Task: estimate the isotropic Eliashberg theory in r2SCAN result for Zr8O3N2 [C2/m].
Answer: r2SCAN-based critical temperature within the isotropic Migdal–Eliashberg formalism 0.0 K

Task: estimate the isotropic Eliashberg theory in r2SCAN result for Zr$_8$C$_3$N$_4$ [R$\bar{3}$m].
Answer: r2SCAN-based critical temperature within the isotropic Migdal–Eliashberg formalism 0.0 K